Simulation summary

| Crystal | Space group | System | Theory | Remark | Result |
|---|---|---|---|---|---|
| Sc6Au5Ag | Cmmm | (010) surface, 21.5 Å film | r2SCAN+SOC | - | electronic density of states near the Fermi level (within about 0.2 eV) 0.735 states/eV per atom |
| ScFeC2 | P4/nmm, no. 129 | - | PBEsol+SOC | - | electronic density of states near the Fermi level (within about 0.2 eV) 0.501 states/eV per atom; max. atomic spin moment ms 1.306 μB; largest absolute orbital contribution to an atom's magnetic moment 0.024 μB |
| NiAgAl2(110) surface | P4/mmm, no. 123 | 8.2 Å slab | TM | doubtful | electronic density of states near the Fermi level (within about 0.2 eV) 0.458 states/eV per atom |
| ScRuNiZn(110) surface | F-43m, no. 216 | 6.4 Å slab | DFT-HSE06 | - | electronic density of states near the Fermi level (within about 0.2 eV) 0.551 states/eV per atom |
| CoCuSn4(11-20) surface | R-3m, no. 166 | 4.4 Å slab | DFT-PBEsol | - | electronic density of states near the Fermi level (within about 0.2 eV) 0.767 states/eV per atom |
| scandium monosilicide | Pnma, no. 62 | - | DFT (LDA) | - | electronic density of states near the Fermi level (within about 0.2 eV) 0.529 states/eV per atom |
| YRuO3(100) surface | Pnma, no. 62 | 8.7 Å slab | vdW-DF-C09 | - | electronic density of states near the Fermi level (within about 0.2 eV) 0.773 states/eV per atom; spin polarization near EF -10.92 %; max. atomic spin moment ms 0.194 μB |
| BaCuGa2(001) surface | Cmcm, no. 63 | 14.2 Å slab | DFT-HSE06 | doubtful | electronic density of states near the Fermi level (within about 0.2 eV) 0.360 states/eV per atom |
| BaMnCoP2(100) surface | I-4m2, no. 119 | 5.7 Å slab | DFT-PBEsol | - | electronic density of states near the Fermi level (within about 0.2 eV) 0.697 states/eV per atom; spin polarization near EF -12.90 %; max. atomic spin moment ms 2.786 μB |
| NiAl2(100) surface | I4/mmm, no. 139 | 8.0 Å slab | DFT-r2SCAN | - | electronic density of states near the Fermi level (within about 0.2 eV) 0.598 states/eV per atom |
| BaAg3Sb2(110) surface | C2/m, no. 12 | 13.2 Å slab | mBEEF | - | electronic density of states near the Fermi level (within about 0.2 eV) 0.193 states/eV per atom |
| CaRuSn | P4/nmm | - | r2SCAN+rVV10 | - | electronic density of states near the Fermi level (within about 0.2 eV) 0.354 states/eV per atom |
| Zr4RhGa(100) surface | I422, no. 97 | 6.6 Å slab | HSE12 | - | electronic density of states near the Fermi level (within about 0.2 eV) 0.514 states/eV per atom |
| MoPt3(110) surface | Pmmm, no. 47 | 6.8 Å slab | DFT-PBEsol | - | electronic density of states near the Fermi level (within about 0.2 eV) 0.873 states/eV per atom |
| NiAg8 | I4/mmm, no. 139 | - | BEEF-vdW | - | electronic density of states near the Fermi level (within about 0.2 eV) 0.328 states/eV per atom |
| Ni5SnAs2 | - | thin (001)-oriented layer, around 11 Å in thickness, indices relative to the ordered structure's axes, outermost As exchanged for Sb | DFT-PBEsol | - | electronic density of states near the Fermi level (within about 0.2 eV) 0.662 states/eV per atom |